DFT results

Task: estimate the r2SCAN+rVV10 shifted to the HSE06 gap result for C24H46Cl2P2Pd (P-1).
Answer: refractive index at long wavelengths 1.71, electronic permittivity 2.93, refractive index at 589 nm 1.74, birefringence at long wavelengths 0.083, birefringence at 589 nm 0.105 and Abbe number 36

Task: estimate the r²SCAN result for monoclinic Co3Nb2MgSb3 (Cc).
Answer: hole mass (at 9° from c) 1.4 m_e, hole mass (at 9° from the normal to the bc plane) 8.3 m_e and hole mass (along b) 11 m_e